Simulation summary

the gas-phase reaction NbOI3 → NbOI2 + I was studied in PBE0-D3(BJ), where its reactant Nb-I distance to the leaving group equals 2.633 angstrom, its overall Wiberg-Mayer bond order between the leaving ligand and the rest of the complex equals 1.06, its relaxed stretching force constant of the bond being broken equals 184 N/m, its QTAIM charge of the leaving ligand in the reactant equals -0.42 e and its electronic dissociation energy with fragments kept at their geometries in the reactant equals 338 kJ mol⁻¹.